First-principles data

compound	space group	functional	absorption of a small sphere in water (400 to 700 nm) [μm²/μm³]	absorption of a small sphere in water (700 to 1350 nm) [μm²/μm³]
Au₄In₃Sn₃	Cm, no. 8	r2SCAN	10	2.5
CaAg2Au4Al	R-3m	r2SCAN	18	3.1